Simulation summary

| compound | symmetry | case | functional | remark | result |
|---|---|---|---|---|---|
| Al7InN8 | Cm, #8 | lithium replacing indium, alloy with ordered site occupancies | r2SCAN with HSE06 band edges + a polaron self-interaction correction | an unsure finite-size correction | zero-phonon line energy E_ZPL for capture of an electron by the defect with charge -1 2.41 eV; d_FC (electron capture, initial charge state -1) 0.74 eV; mean phonon energy of the q → q − 1 electron-capture transition with q = -1 74 meV; lower-bound Huang-Rhys factor for capture of an electron by the defect with charge -1 9.9; classical barrier for nonradiative electron capture in the -1 charge state 0.95 eV; luminescence band width at 300 K for capture of an electron by the defect with charge -1 0.58 eV |
| zincblende GaP | - | missing gallium atom neighboring oxygen replacing phosphorus, charge 0, spin 1, about C3v symmetry, nucleus: Ga with 4 P at 2.36 to 2.37 Å, 4.65 Å from the atom with the most spin, mean of 3 alike | DD-PBE0 on HSE06 geometries | - | Voronoi spin population of the atom -0.001 electrons |
| amorphous phase of In-Ga-Zn-O with 2:3:1 cation stoichiometry | - | In atom (bonded to 5 O; 2.66 Å from the defect) at interstitial H (charge +1; as a hydroxyl; nearest metals Ga at 2.5 Å, In at 2.7 Å, In at 2.9 Å, Zn at 3.1 Å and Ga at 3.1 Å) | LAK on r2SCAN geometries | such values missed their lab check, which had only other elements; a learned potential made the glass; the sign means little, as η is near 1 | nuclear quadrupole interaction constant C_Q(¹¹⁵In) -170 MHz |
| α-MoO3(010) following HF adsorption on the bare surface to θ = 5.4 nm⁻² | - | reaction HF(g) → HF(surface, split or whole), simulation cell with a 1.29 nm² cross-section parallel to the surface | (RPA+rSE)@PBEsol//r2SCAN+rVV10 | not checked against measurements; a rebuilt layer, which a real surface needn't reach; rSE may overbind here; the slab may be too thin | average reaction energy from zero to this coverage -0.59 eV |